Computed values

We ran r²SCAN molecular dynamics on the recoil ejection of O from the surface of initially bare cubic TaN(100), then modified (added O: 7.8 per nm²) (one trajectory with 11.1 eV imparted along the outward normal to the topmost atom, O, held to the surface by 2 O-Ta bonds, 0.77 nm² surface cell at 0 K) and found that its restoring force F acting on the recoiling O atom at 54.72 fs is 0.39 eV/Å.